{"compound": "Cl-covered Si(001)-(2×1) with rebonded SB step edges, apart from the reacting sites", "system": "reaction Br* + H* → HBr(g) (recombinative desorption) at two neighbouring rebonded atoms at a step's foot (Si-Br and Si-H), slab model with a 4.73 nm² lateral cell", "method": "transition-state theory on rev-vdW-DF2//r2SCAN+rVV10", "remark": "r2SCAN+rVV10 missed its lab check on barriers; the products lie above the transition state; the saddle may be that of another motion", "decadic logarithm of the kinetic constant for passing over the barrier, k in s⁻¹, at 400 °C": -5.5, "decadic logarithm of the kinetic constant for passing over the barrier, k in s⁻¹, at 600 °C": -1.0, "decadic logarithm of the kinetic constant for passing over the barrier, k in s⁻¹, at 800 °C": 1.8, "decadic logarithm of the kinetic constant for passing over the barrier, k in s⁻¹, at 1000 °C": 3.7}
{"compound": "otherwise clean Si(001)-2×1, with one Ge atom in the nearest like top site that isn't bonded to the site", "system": "reaction PH2* → PH* + H* (decomposition of an adsorbed fragment; the group's H moves to a surface Si atom that is two bonds from its site, and its P atom bonds to a surface Ge atom that is two bonds from its site) at the two atoms of one dimer (Si-PH2 and Si-H), 2.36 nm² cell", "method": "transition-state theory on HSE06-D3(BJ)//r2SCAN+rVV10", "remark": "r2SCAN+rVV10 missed its lab check on barriers; a bare dimer is flat rather than buckled in some state; a spin crossing wasn't calculated", "decadic logarithm of the kinetic constant for passing over the barrier, k in s⁻¹, at 400 °C": 5.5, "decadic logarithm of the kinetic constant for passing over the barrier, k in s⁻¹, at 600 °C": 7.1, "decadic logarithm of the kinetic constant for passing over the barrier, k in s⁻¹, at 800 °C": 8.2, "decadic logarithm of the kinetic constant for passing over the barrier, k in s⁻¹, at 1000 °C": 8.9}
{"compound": "α-cristobalite SiO₂(101) with 4.9 Q3 silanols (single Si-OH) per nm²", "system": "reaction Hf-O-H* + SiCl4 → Hf-O-SiCl3* + HCl (next cycle's ligand exchange; following O-H* + HfCl4 → O-HfCl3* + HCl and then O-HfCl3* + H2O → O-HfCl2(OH)* + HCl and then O-HfCl2(OH)* + H2O → O-HfCl(OH)2* + HCl and then O-HfCl(OH)2* + H2O → O-Hf(OH)3* + HCl; the grafted Hf is bonded to one O and one OH of the surface), slab model with a 1.63 nm² lateral cell", "method": "transition-state theory on HSE06-D3(BJ)//r2SCAN+rVV10", "remark": "r2SCAN+rVV10 missed its lab check on barriers", "base-10 logarithm of the rate constant (s⁻¹) at 300 °C, with an intermediate as the initial state": 4.4, "base-10 logarithm of the rate constant (s⁻¹) at 400 °C, with an intermediate as the initial state": 5.6}